Computed values

Q: What does PET-OMat-S (machine-learned potential) give for Ag1 Au3 In1 in C2/c, No. 15?
A: The V/N is 18.7 Å³/atom.